Crystal	Case	Functional	Remark	Onset of the O K-edge absorption (where the cross-section reaches 0.25 Mb) [eV]	Centroid of the O K-edge absorption (over 528 to 548 eV) [eV]	Peak energy of the O K-edge absorption (1st of 3 peaks) [eV]	Peak energy of the O K-edge absorption (2nd of 3 peaks) [eV]	Peak energy of the O K-edge absorption (3rd of 3 peaks) [eV]
a-InGaZnO4 cooled at a rate of 3 × 10¹² K/s	O atom (of a hydroxyl; neighbours In at 2.14 Å (which has 5 O), In at 2.25 Å (5 O); H at 0.979 Å; 0.98 Å from the defect) at interstitial H (charge +1; as a hydroxyl; nearest metals In at 2.6 Å, In at 2.6 Å, In at 2.6 Å, Zn at 2.7 Å and Zn at 3.0 Å), 1 eV broadening, energy scale calibrated to ZnO's measured peak	r2SCAN with a full core hole	such values missed their lab check; a learned potential made the glass	532.81	539.20	533.9	536.7	538.6